* glassy AlF$_{3}$, reaction Al* + 3 F* + HCOOH(g) → Al vacancy + AlF2(HCOO)(g) + HF(g) at a top Al atom (originally bonded to 5 F), simulation cell with a 1.39 nm² cross-section parallel to the surface: HSE06-D3(BJ)//r2SCAN+rVV10 (remark: r2SCAN+rVV10 missed its lab check on which materials etch; one site of one small amorphous model) overall reaction energy per atom removed 3.59 eV
* fluorinated α-Al2O3(0001), with 15.3 F per nm², reaction Al* + 3 F* + 2 CO(g) → Al vacancy + AlF3(CO)2(g) at a top Al atom (originally bonded to 3 O and 3 F), 1.37 nm² cell: rev-vdW-DF2//r2SCAN+rVV10 (remark: not checked against measurements) overall reaction energy per atom removed 3.02 eV